First-principles data

Calculations on Rh on Sn's site in Ag2CdSnSe2S2 [C2] with the study of a defect (r2SCAN+rVV10, along one configuration coordinate) yield a full width at half maximum of the defect emission at 300 K of 0.22 eV and a Huang-Rhys factor of the defect of 9.0.

Calculations on Ge on V's site in Mg3V2O8 [Cmce] with the study of a defect (r2SCAN, along one configuration coordinate) yield a full width at half maximum of the defect emission at 300 K of 0.52 eV and a Huang-Rhys factor of the defect of 10.0.

With the study of a defect (r2SCAN, along one configuration coordinate), we obtain for a Ge substitutional on S in rock salt magnesium sulphide a full width at half maximum of the defect emission at 300 K of 0.48 eV and a Huang-Rhys factor of the defect of 17.6.

With the study of a defect (r2SCAN, along one configuration coordinate), we obtain for Ca on In's site in InS [Pnnm] a full width at half maximum of the defect emission at 300 K of 0.40 eV and a Huang-Rhys factor of the defect of 25.5.